DFT results

We ran PBE0-D3(BJ)//ωB97X-D3(BJ) on the reaction InCl₂(OH)(g) + e⁻ → InCl(OH)⁺(g) + Cl(g) + 2e⁻ (remark: not checked against measurements) and found that its thermochemical threshold energy at 0 K is 11.58 eV. When bis(cyclopentadienyl)cobalt adsorbed on methylated amorphous SiO₂ as a model for SiOCH, with 2.8 Si–CH₃ nm⁻² and 1.4 OH nm⁻² (supercell area of 1.45 nm²) is calculated with HSE06-D3(BJ)//r2SCAN+rVV10 (remark: not checked against measurements; one patch of a glass that a learned potential made; the slab may have a lower form), the molecular adsorption energy (negative if bound) is -0.74 eV. When WCl₆ on unpassivated C54-TiSi₂(001) (adsorbed without dissociation, 0.64/nm²) is calculated with optB88-vdW (remark: the thin slab distorts; the surface is metastable, as it has a lower form; at best metastable, as a reacted form is lower in r2SCAN+rVV10), the shortest bond from adsorbate Cl to surface Ti is 2.40 Å. We ran GGA-PBEsol on NiAs-type CuSn (space group P6₃/mmc, hexagonal) (remark: not checked against measurements) and found that its squared Drude plasma energy (along a) is 72.7 eV² and its squared Drude plasma energy (along c) is 57.6 eV². We ran r²SCAN on an O atom (bonded to 1 In and 3 Ga; 3.66 Å from the defect) at an O vacancy (charge 0; the missing O was bonded to 1 In, 1 Ga and 2 Zn; nearest metals Zn at 2.1 Å, Ga at 2.2 Å, In at 2.3 Å, Zn at 2.4 Å and Zn at 3.0 Å) in amorphous InGaZnO4 of low density (4.75 g/cm³) (remark: not checked against measurements; a learned potential made the glass; with the core hole its sign may differ) and found that its initial-state O 1s binding-energy shift (relative to its element's mean in the defect-free film) is 0.44 eV and its initial-state O 1s binding-energy shift (relative to the same atom without the defect) is -0.34 eV. We ran HSE06 on r2SCAN geometries on a Zn atom (bonded to 3 O; 3.61 Å from the defect) at interstitial H (charge -1; as H on metal; nearest metals Zn at 1.6 Å, Zn at 1.7 Å, Zn at 3.2 Å, Zn at 3.2 Å and Zn at 3.2 Å) in amorphous Ga-Zn oxide (Ga:Zn = 1:5) (remark: such values missed their lab check; a learned potential made the glass; usually not the lowest form at this charge) and found that its quadrupole coupling C_Q of ⁶⁷Zn is 56.7 MHz. When the CHCHCHCH* + O* → CHCHCHC* + OH* step on the (0001) surface of Ru is calculated with RPBE//rev-vdW-DF2, the activation barrier from the separately adsorbed reactants is 1.46 eV. When CH₃CH₂CH on the (111) surface of rhodium is calculated with rev-vdW-DF2 (remark: some starts fell apart, so it may be short-lived), the net Bader charge on the adsorbate is -0.17 e, the work function change on adsorption (one adsorbate per 1.01 nm²) is -0.57 eV and the highest harmonic wavenumber of the adsorbate is 3019 cm-1. We ran rev-vdW-DF2 on indium incorporated substitutionally at one site in the highest atomic plane of the stepped molybdenum (321) surface (remark: this method missed its lab check on pure metals) and found that its substitution energy (In taken from gaseous InH3 minus 3/2 H2, Mo returned to solid Mo) is -3.48 eV and its segregation energy (from the like site 4.0 Å deep, negative if this site is favored) is -2.41 eV. We ran RPBE-D3//r2SCAN+rVV10 on RuCp2 adsorbed on Si0.5Ge0.5(100), with OH on each dimer's Si and H on its Ge, on alternate sides of the row (coverage 0.82 per nm², intact) (remark: not checked against measurements; one random arrangement of the alloy) and found that its adsorption energy (negative if bound) is -0.77 eV. We ran GGA-PBEsol on polar orthorhombic (Pca21) Hf0.5Zr0.5O2 with Gd on 6.25% of the cation sites, Ge on 3.12% of the cation sites and compensating vacancies on 1.56% of the O sites (stress-free, one quasi-random Zr15Hf14Gd2GeO63 cell, lowest unconstrained path found for polarization reversal in 32 formula units) (remark: not checked against measurements) and found that its switching barrier is 27.6 meV per formula unit. When the reaction SiH₂FI(g) + e⁻ → SiHFI⁺(g) + H(g) + 2e⁻ is calculated with r2SCAN-D4//ωB97X-D3(BJ) (remark: not checked against measurements), the thermochemical threshold energy at 0 K is 11.53 eV. We ran transition-state theory with Eckart tunneling on PBE0-D3(BJ)//ωB97X-D3(BJ) on the gas-phase reaction MoO2Br2 + Si(OH)(NH2)3 → MoO2(OSi(NH2)3)Br + HBr (second reactant: a molecular model of a silanol on nitride; surface modeled: silicon nitride) (remark: not checked against measurements; another of the model's groups binds in the highest saddle, which may lie too low) and found that its log10 of the rate constant in cm³ molecule⁻¹ s⁻¹ (100 °C, high-pressure limit) is -15.5, its log10 of the rate constant in cm³ molecule⁻¹ s⁻¹ (200 °C, high-pressure limit) is -15.8, its log10 of the rate constant in cm³ molecule⁻¹ s⁻¹ (300 °C, high-pressure limit) is -16.0 and its log10 of the rate constant in cm³ molecule⁻¹ s⁻¹ (400 °C, high-pressure limit) is -16.2. We ran HSE06 on r2SCAN geometries on an O atom (bonded to 1 In, 1 Ga and 1 Zn; 3.02 Å from the defect) at interstitial H (charge -1; as H on metal; nearest metals Zn at 1.7 Å, In at 1.9 Å, Ga at 2.9 Å, Zn at 3.4 Å and Zn at 3.5 Å) in a-InGaZnO (In:Ga:Zn = 1:1:2) (remark: such values missed their lab check; a learned potential made the glass; usually not the lowest form at this charge; the sign means little, as η is near 1) and found that its quadrupole coupling C_Q of ¹⁷O is 3.65 MHz. When the band of the antisymmetric C-H stretch of CH3 bonded to Si (the higher in wavenumber of 2 such; 3 modes per cell) at the reacting site after the step SiMe3(NMe2) → SiMe3* + NMe2* on adsorbate-free (0001) surface of the α polymorph of Al₂O₃ (simulation cell of 1.4 nm²) is calculated with rev-vdW-DF2 (remark: such values missed their lab check in r2SCAN+rVV10; the product may have lower forms), the harmonic wavenumber (intensity-weighted mean) is 3066 cm-1. We ran harmonic transition-state theory on RPBE//rev-vdW-DF2 on the reaction Ni(CH2CCH2)(Cp)* → Ni(Cp)* + CH2CCH2* on Ni-terminated δ-Ni2Si(100) (axes b < a < c) and found that its log10 of the forward rate constant in s⁻¹ (200 °C) is 9.3, its log10 of the forward rate constant in s⁻¹ (300 °C) is 9.9, its log10 of the forward rate constant in s⁻¹ (400 °C) is 10.3 and its log10 of the backward rate constant in s⁻¹ (300 °C, per site at unit coverages) is 7.2. We ran r2SCAN+rVV10 on a free-standing (1̄01) slab of monoclinic (P21/c) ZrO₂ with 5 cation layers (zero adsorbate coverage) (remark: not checked against measurements) and found that its surface energy (mean of both faces) is 1.65 J/m², its energy relative to the bulk monoclinic (P21/c) phase is 730.0 meV per cation and its magnitude of the difference between its faces' vacuum levels is 0.00 eV. We ran B2GP-PLYP-D3(BJ)//ωB97X-D3(BJ) on the gas-phase dissociative electron attachment e⁻ + Ga(CF3)3 → Ga(CF3)2 + CF3⁻ (remark: not checked against measurements) and found that its thermochemical threshold energy at 0 K is 1.25 eV. When antipolar Pbca-ZrO₂ with 3.12% of the host cations replaced by barium and 1.56% of the oxygen sites left vacant to compensate (in-plane lattice fixed to the polar phase's (001) plane at -2% biaxial strain, most stable orientation of this phase, one Zr₃₁BaO₆₃ special quasirandom structure) is calculated with HSE06 on r2SCAN+rVV10 geometries (remark: not checked against measurements), the energy relative to the polar Pca21 film is -35.5 meV per formula unit. We ran scalar-relativistic ωB97M-V on the C + La system (two neutral atoms in free space) (lowest-lying state found, classical elastic scattering, repulsive part of the interaction, vs. relative kinetic energy) (remark: not checked against measurements) and found that its momentum-transfer cross section (at 100 eV) is 2.91 Å², its momentum-transfer cross section (at 300 eV) is 1.69 Å², its momentum-transfer cross section (at 1000 eV) is 0.800 Å² and its momentum-transfer cross section (at 3000 eV) is 0.353 Å². We ran r2SCAN+rVV10//rev-vdW-DF2 on Hacac adsorbed on Si-terminated CoSi2(111) (Hacac: acetylacetone (enol)) (remark: the same calculation in rev-vdW-DF2 missed its lab check) and found that its adsorption energy (negative if bound) is -1.16 eV and its formation energy (against CH4(g), H2O(g) and H2(g)) is 4.86 eV. When an N atom (bonded to 2 C and Zr; one of 2 alike) of intact adsorbed Zr(NMe2)4 on Ir(111)-(2×2)-O (θ = 1/4, fcc sites) (surface coverage 0.98 nm⁻²) is calculated with RPBE ΔSCF on r2SCAN+rVV10 geometries (remark: its lab check passed, but had no case like this), the core-level N 1s binding energy (from the Fermi level, calibrated to one measured line) is 397.41 eV. When an interstitial H atom near the interface of a GeO₂ layer on Ge(001) (3.7 Å deep in the amorphous GeO₂ measured from interface #1, number of O bonds 1 for charge +1 e and 1 for charge -1 e) is calculated with HSE (remark: one site in one model; one charge is only metastable; the H stays a proton, with its electrons on the stack's own atoms; this method missed its lab check), the mass-weighted displacement ΔQ between the charge states (0/-1) is 6.6 amu^½ Å. When the aqueous conversion of [Nb(O2)2(OH)(H2O)3] (distorted dodecahedral, singlet, ligand bound by 4 O) to [Nb(HO2)(O2)(OH)2(H2O)] (pentagonal bipyramidal, singlet, ligand bound by 3 O and 1 OH, protonated at coordinated O) (balanced by liquid water; ligand, in any protonation state: peroxide) is calculated with ωB97M-V/SMD//B3LYP-D4 with no outer waters (remark: not checked against measurements), the standard Gibbs energy change at 25 °C is 2.7 kJ/mol. When gaseous GaClI (name: chloroiodogallium) is calculated with ωB97M-V//ωB97X-D3(BJ) (remark: not checked against measurements; probably a little low, as the bonds to iodine come out too short), the vertical electron affinity is 2.45 eV and the anion vertical detachment energy is 3.56 eV. We ran rev-vdW-DF2 on the reaction TiHCpCl2* + H* → TiCpCl2* + H2* on Al-terminated γ-TiAl(110) (remark: this method puts whole depositions too far uphill) and found that its reaction energy (each species adsorbed separately) is 0.83 eV. We ran r2SCAN+rVV10 on ZnEt2 adsorbed on W(110), with half a layer of O in threefold hollows (2×1) (coverage 0.88 per nm², intact) (remark: not checked against measurements; at best metastable, as a reacted form is lower in r2SCAN+rVV10) and found that its adsorption energy (negative if bound) is -1.33 eV. We ran HSE06 + Boltzmann transport with a constant mean free path on intermetallic BaPt₂Ga₂ (space group P2₁/c, monoclinic) (crystal structure from r²SCAN, cell edges b, c, a in order of increasing length) (remark: not checked against measurements) and found that its transverse orbital magnetoresistance Δρ/ρ (averaged over three axes, with field times mean free path at 100 T nm) is 2.9 %, its transverse orbital magnetoresistance Δρ/ρ (averaged over three axes, with field times mean free path at 1000 T nm) is 75 %, its longitudinal orbital magnetoresistance Δρ/ρ (averaged over three axes, with field times mean free path at 100 T nm) is 1.4 % and its longitudinal orbital magnetoresistance Δρ/ρ (averaged over three axes, with field times mean free path at 1000 T nm) is 25 %. When the gas-phase dissociative ionization e⁻ + HfCl(NH3) → Hf(NH3) + Cl⁺ + 2 e⁻ is calculated with B2GP-PLYP-D3(BJ)//ωB97X-D3(BJ) (remark: not checked against measurements), the thermochemical threshold energy at 0 K is 18.55 eV. When a Ti_Mo center in 2H-MoS₂ (space group P6₃/mmc, hexagonal) (2H, expt. lattice, -2 charge state) is calculated with r²SCAN, the Bader charge of S (mean over 6 atoms 2.4 Å from the defect's centre) is -0.74 e, the Bader charge of Mo (mean over 6 atoms 3.2 Å from the defect's centre) is 1.22 e and the Bader charge of S (mean over 3 atoms 4.0 Å from the defect's centre) is -0.65 e. We ran ωB97X-D3(BJ) on gaseous BCl2(acac) (name: (acetylacetonato)dichloroborane) and found that its O-B-O angle is 109 degrees. We ran r2SCAN+rVV10 on tetragonal (P4mm) BaTiO₃(001) sandwiched between short-circuited Ir(001) electrodes (17 cation planes thick, ending in TiO2, fcc Ir strained to fit the film, abrupt single-domain model, planes counted from the interface that the polarization points away from) (remark: not checked against measurements) and found that its mean cation Bader charge in cation plane 13 is 2.30 e, its mean cation Bader charge in cation plane 14 is 1.56 e, its mean cation Bader charge in cation plane 15 is 2.28 e, its mean cation Bader charge in cation plane 16 is 1.57 e and its mean cation Bader charge in cation plane 17 is 2.05 e.